Formula & Symmetry & Case & Method & Remark & Result \\
\hline
beta-Si3N4 (0001) (clean surface) & - & B atom (bonded to 3 Cl, and to N of the surface) of intact adsorbed BCl3, areal coverage of 0.67 per square nanometer & r²SCAN ΔSCF on r²SCAN+rVV10 geometries & not checked against measurements; the surface is metastable, as it has a lower form; at best metastable, as a reacted form is lower & initial-state contribution to the boron 1s chemical shift from boron with 3 bonded chlorine neighbours in BCl3 vapour 1.34 eV \\
4H-SiC & P6_3mc, No. 186 & V_Si-B_C associate, 4H polytype, charge -3, on the Si site with 4 C at 1.88 to 1.89 Å and the C site with 4 Si at 1.88 to 1.90 Å, atom: B with 3 Si at 1.93 to 1.95 Å, part of the defect & r²SCAN ΔSCF & such values missed their lab check, which had only other elements & initial-state component of the B 1s XPS chemical shift, referenced to boron substituting for silicon in the -1 charge state -2.15 eV \\
OH/H-terminated Ge(100)-(2×1) (one of each per dimer, all OH on the same side of the dimer row) & - & B atom (in BCl2; bonded to 2 Cl, and to O of the surface) of the adsorbed product of the step O-H* + BCl3 → O-BCl2* + HCl, areal coverage of 0.78 per square nanometer & r²SCAN ΔSCF on r²SCAN+rVV10 geometries & not checked against measurements; the product may have lower forms & initial-state contribution to the boron 1s chemical shift from boron with 3 bonded chlorine neighbours in BCl3 vapour -1.07 eV \\